DFT results

With HSE06 with r²SCAN's spin-orbit shift, we obtain for a bilayer with CaFI on top of arsenene a calculated lower sheet's gap of 2.12 eV and a calculated upper sheet's gap of 5.25 eV.
Calculations on a bilayer with PtSeS on top of MoSe₂ with HSE06 with r²SCAN's spin-orbit shift yield a calculated lower sheet's gap of 1.79 eV and a calculated upper sheet's gap of 2.11 eV.
With HSE06 with r²SCAN's spin-orbit shift, we obtain for a bilayer with PtSeTe on top of PtSe₂ a calculated lower sheet's gap of 1.74 eV and a calculated upper sheet's gap of 1.13 eV.
With HSE06 with r²SCAN's spin-orbit shift, we obtain for a bilayer with PtSeTe on top of HfNCl a calculated lower sheet's gap of 3.37 eV and a calculated upper sheet's gap of 1.13 eV.
Calculations on a bilayer with PtO₂ on top of MoTe₂ with HSE06 with r²SCAN's spin-orbit shift yield a calculated lower sheet's gap of 1.37 eV and a calculated upper sheet's gap of 3.43 eV.
With HSE06 with r²SCAN's spin-orbit shift, we obtain for a bilayer with SnS on top of ZrNCl (remark: unreliable, as it has next to no gap) a calculated lower sheet's gap of 2.88 eV and a calculated upper sheet's gap of 2.13 eV.
With HSE06 with r²SCAN's spin-orbit shift, we obtain for a bilayer with In2Se3-tet on top of MoS₂ a calculated lower sheet's gap of 2.07 eV and a calculated upper sheet's gap of 1.50 eV.
Calculations on a bilayer with CF on top of ZrSSe with HSE06 with r²SCAN's spin-orbit shift yield a calculated lower sheet's gap of 1.38 eV and a calculated upper sheet's gap of 4.91 eV.